Task: estimate the DFT-r2SCAN result for ScCo3Si7 (R-3c).
Answer: reflectance (450 nm) 48 %, reflectance (550 nm) 53 %, reflectance (633 nm) 53 % and reflectance (650 nm) 52 %

Q: What does DFT-r2SCAN give for Ca3PdAl3Ge2 (calcium palladium aluminum germanide) (P-62m)?
A: The reflectance (450 nm) is 49 %, the reflectance (550 nm) is 58 %, the reflectance (633 nm) is 46 % and the reflectance (650 nm) is 44 %.

Q: What does DFT-r2SCAN give for LaIr4B4 (P42/n)?
A: The reflectance (450 nm) is 44 %, the reflectance (550 nm) is 47 %, the reflectance (633 nm) is 47 % and the reflectance (650 nm) is 47 %.

Q: What does DFT-r2SCAN give for intermetallic Ba2InGa3Al4 (P-4m2)?
A: The reflectance (450 nm) is 63 %, the reflectance (550 nm) is 59 %, the reflectance (633 nm) is 58 % and the reflectance (650 nm) is 58 %.

Q: What does DFT-r2SCAN give for intermetallic Ca2RhGa3 (R-3m)?
A: The reflectance (450 nm) is 50 %, the reflectance (550 nm) is 54 %, the reflectance (633 nm) is 59 % and the reflectance (650 nm) is 61 %.

Q: What does DFT-r2SCAN give for intermetallic Mn2RhIr (I4/mmm)?
A: The reflectance (450 nm) is 69 %, the reflectance (550 nm) is 64 %, the reflectance (633 nm) is 61 % and the reflectance (650 nm) is 61 %.

Q: What does DFT-r2SCAN give for intermetallic Sc6Ag5Al (Cmmm)?
A: The reflectance (450 nm) is 42 %, the reflectance (550 nm) is 40 %, the reflectance (633 nm) is 46 % and the reflectance (650 nm) is 47 %.

Q: What does DFT-r2SCAN give for CaLaRu2Si4 (calcium lanthanum ruthenium silicide) (Pm)?
A: The reflectance (450 nm) is 42 %, the reflectance (550 nm) is 42 %, the reflectance (633 nm) is 43 % and the reflectance (650 nm) is 43 %.

Task: estimate the DFT-r2SCAN result for intermetallic ScMg2 (I4/mmm).
Answer: reflectance (450 nm) 55 %, reflectance (550 nm) 51 %, reflectance (633 nm) 55 % and reflectance (650 nm) 56 %

Q: What does DFT-r2SCAN give for ScHf2Zn (I4/mmm)?
A: The reflectance (450 nm) is 47 %, the reflectance (550 nm) is 53 %, the reflectance (633 nm) is 51 % and the reflectance (650 nm) is 51 %.

Task: estimate the DFT-r2SCAN result for Li2Mg2RhPdZn2 (P-4m2).
Answer: reflectance (450 nm) 59 %, reflectance (550 nm) 65 %, reflectance (633 nm) 74 % and reflectance (650 nm) 75 %

Q: What does DFT-r2SCAN give for intermetallic Cu3Al (P4/mmm)?
A: The reflectance (450 nm) is 50 %, the reflectance (550 nm) is 33 %, the reflectance (633 nm) is 89 % and the reflectance (650 nm) is 91 %.

Task: estimate the DFT-r2SCAN result for skutterudite NdRu4Sb12.
Answer: reflectance (450 nm) 54 %, reflectance (550 nm) 50 %, reflectance (633 nm) 48 % and reflectance (650 nm) 49 %

Q: What does DFT-r2SCAN give for intermetallic Re4Al11 (P-1)?
A: The reflectance (450 nm) is 48 %, the reflectance (550 nm) is 47 %, the reflectance (633 nm) is 45 % and the reflectance (650 nm) is 45 %.

Task: estimate the DFT-r2SCAN result for ordered AgGa0.5Al1.5 (P21/m).
Answer: reflectance (450 nm) 72 %, reflectance (550 nm) 73 %, reflectance (633 nm) 71 % and reflectance (650 nm) 71 %

Q: What does DFT-r2SCAN give for TiNb2Sn (P4/mmm)?
A: The reflectance (450 nm) is 57 %, the reflectance (550 nm) is 58 %, the reflectance (633 nm) is 58 % and the reflectance (650 nm) is 58 %.